Calculated properties

TiN(111) with θ(O) = 1 at the next N sites and θ(H) = 1/3 on top of the O, (benzene)(1,3-cyclohexadiene)ruthenium adsorbed, simulation cell cross-section 0.93 nm² / r2SCAN+rVV10 / change in the cell's dipole moment on adsorption (positive if its positive end points outward) -0.01 e Å / change in work function on adsorption 0.02 eV / zero-point correction to the adsorption energy 0.03 eV / harmonic entropy of adsorption (250 °C, 1 bar) -183 J/(mol K)
methylated amorphous SiO2 (a model of SiOCH), with 2.8 Si-CH3 and 1.4 OH per nm², carrying the product of O-H* + Mo(C6H6)2 → O-Mo(C6H6)(C6H6·H)*, H2 adsorbed, simulation cell cross-section 1.45 nm² / ωB97M-V//r2SCAN+rVV10 (remark: not checked against measurements; one patch of a glass that a learned potential made; the slab may have a lower form) / molecular adsorption energy (negative if bound) -0.08 eV